Within PET-OMat-S (machine-learned potential), indium substituting for magnesium in CaMg2Bi2 (P-3m1) (on 1 of 12 sublattice sites) is found to have a substitution energy of 0.9 eV.
Within PBEsol, fluorine substituting for oxygen (6-fold site) in hexagonal lanthanum oxide (biaxial ε∥ = -1% on (0001), 5.56% F) is found to have a lattice constant a of 3.866 Å, a lattice constant c of 6.138 Å, a mean distance from the doped site to its 6 nearest neighbours of 2.787 Å and a change in volume per atom of 0.108 %.
Within PBE, beta-tin nitride (0001) (6.9 Å thick film) is found to have an electron affinity of 5.5 eV.
Within optB88-vdW, NiCu5 (C2/m) is found to have a volume of 12 Å³/atom.
PbVSe3 (P6_3/mmc) was studied in PBE, where its volume equals 23 Å³/atom.
Within vdW-DF, WC-type niobium nitride (11-20) (10.4 Å thick film) (remark: doubtful: it includes the strain energy of another functional's geometry) is found to have a surface energy of 2.9 J/m2.
Within HSE06, neutral antisite hafnium on the titanium sublattice in a sheet of HfTiS4 (36-atom host supercell) is found to have an electron affinity of 5.3 eV.
LiFeP (P4/nmm) was studied in r2SCAN+rVV10, where its density of states within about 0.2 eV of the Fermi level equals 0.483 states/eV per atom.